DFT results

Compound & Symmetry & System & Theory & Result \\
\hline
Sc4ZnAl3 & Im-3m & spin-orbit: if heavy & isotropic Eliashberg theory in r²SCAN & isotropic Eliashberg T_c 0.0 K \\
tetragonal ScMgNb & P4/nmm, No. 129 & spin-orbit: if heavy & isotropic Eliashberg theory in r²SCAN & isotropic Eliashberg T_c 1.0 K \\
tetragonal CaCo2Si2 & I4/mmm, No. 139 & - & isotropic Eliashberg theory in r²SCAN & isotropic Eliashberg T_c 0.0 K \\
hexagonal Sc3GeN2 & P63/mmc, No. 194 & - & isotropic Eliashberg theory in r²SCAN & isotropic Eliashberg T_c 0.2 K \\
monoclinic HfZrO & P21/c, No. 14 & - & isotropic Eliashberg theory in r²SCAN & isotropic Eliashberg T_c 0.0 K \\
hexagonal YPt2In & P63/mmc, No. 194 & - & isotropic Eliashberg theory in PBEsol & isotropic Eliashberg T_c 0.2 K \\
hexagonal LaMoGe3 & P63/mmc, No. 194 & - & isotropic Eliashberg theory in PBEsol & isotropic Eliashberg T_c 0.3 K \\
rhombohedral Sc4SnS2 & R-3m, No. 166 & spin-orbit: if heavy & Eliashberg theory (on r²SCAN's linear response, with PBEsol's spin-orbit correction) & isotropic Eliashberg T_c 0.6 K; anisotropic Eliashberg T_c (r2SCAN, with any spin-orbit correction) 0.8 K; λ_ep 0.48; α²F-weighted log-average phonon energy from r2SCAN, including any correction for SOC 11.4 meV; Sommerfeld constant from r2SCAN with any spin-orbit coupling correction included 11.93 mJ/(mol K²); intrinsic London penetration depth from r²SCAN, with any correction for spin-orbit coupling 84 nm \\
orthorhombic NdRhCu & Pnma, No. 62 & spin-orbit: if heavy & isotropic Eliashberg theory in r²SCAN & isotropic Eliashberg T_c 0.0 K \\
Ca2AgGa3 & Cm & - & isotropic Eliashberg theory in r²SCAN & isotropic Eliashberg T_c 0.4 K \\
trigonal La4Ge2I3 & P-3m1, No. 164 & - & isotropic Eliashberg theory in r²SCAN & isotropic Eliashberg T_c 0.0 K \\
Rh4Pd2In2C & P4/mmm & - & isotropic Eliashberg theory in r²SCAN & isotropic Eliashberg T_c 0.3 K \\
Y3NiZn3Ge2 & P-62m & - & isotropic Eliashberg theory in PBEsol & isotropic Eliashberg T_c 0.0 K \\
tetragonal Nb4CoP & P4/mcc, No. 124 & - & isotropic Eliashberg theory in r²SCAN & isotropic Eliashberg T_c 2.7 K \\
orthorhombic Sc2ZrCo & Pnma, No. 62 & - & isotropic Eliashberg theory in r²SCAN & isotropic Eliashberg T_c 4.6 K \\
cubic BaSmAl4 & F-43m, No. 216 & - & isotropic Eliashberg theory in r²SCAN & isotropic Eliashberg T_c 1.1 K \\